DFT results

Crystal	Symmetry	Functional	Result
LuPdSi	Fdd2, No. 43	DFT (r2SCAN)	cell volume per atom 19 A^3/atom
AgCo4MnSe8	F-43m, No. 216	DFT (r2SCAN)	ΔHf -0.4 eV per atom
PdCu2In	P4/mmm, No. 123	DFT-PBEsol	density of states within about 0.4 eV of the Fermi energy 0.366 states/eV per atom
ZnCu3S4	P-43m, No. 215	DFT (LDA)	ΔHf -0.4 eV per atom